{"compound": "Fe2Mg5O8", "space_group": "P-3m1, trigonal", "method": "r2SCAN", "shear elastic modulus [GPa]": 62, "E [GPa]": 154}
{"compound": "Al2B3O7(OH)", "space_group": "Fmm2", "method": "r2SCAN", "shear elastic modulus [GPa]": 175, "E [GPa]": 424}